r²SCAN gives a (100)-oriented surface of BiInS2 (space group P21/m) (d_slab = 12.5 Å) an E_surf of 0.3 J/m2.

HSE06 gives a neutral H interstitial in Hf6NiSe2 (space group P31m) (27-atom cell, from the pure elements) (remark: doubtful: it includes the strain energy of another functional's geometry) a formation enthalpy of -0.2 eV.